formula	case	method	remark	valence band maximum of the slab's upper half relative to vacuum [eV]	E_LUMO − E_vac for the upper half of the slab [eV]
initially bare hexagonal La2O3(0001) after adsorption of 0.8 HBr per nm²	1.20 nm² cell	HSE06//r2SCAN+rVV10	-	-6.72	-1.53
O-covered buckled-dimer Si0.5Ge0.5(100)-p(2×2) (1.6 O per nm², starting from the bare surface)	1.23 nm² cell	r2SCAN+rVV10	a rebuilt layer, which a real surface needn't reach; one random arrangement of the alloy; this method missed its lab check on level shifts	-5.39	-4.65
fluorinated monoclinic HfO2(001), with 7.6 bridging F per nm²	1.05 nm² cell	r2SCAN+rVV10	-	-8.10	-3.29
(10-10) surface of β-Si3N4 bearing 4.5 NH2 and 4.5 NH per nm², after 4.5 NH2 per nm² were replaced by F	1.32 nm² cell	HSE06//r2SCAN+rVV10	-	-7.05	-1.41